Computed values

vdW-DF2 gives AsH$_3$ on clean Pt(111) (undissociated, 0.94 molecules/nm²) (remark: at best metastable, as a reacted form is lower in r2SCAN+rVV10) a shortest bond from adsorbate As to surface Pt of 2.44 Å.